Calculated properties

Formula; Space group; Functional; Remark; Energy relative to the composition-weighted average of Nb2C and Ti2C in their P-3m1 forms [meV/atom]
TiNbC; Cm; SevenNet-0 (machine-learned potential); doubtful: the cell and its end members may not have kept one structure; -18.98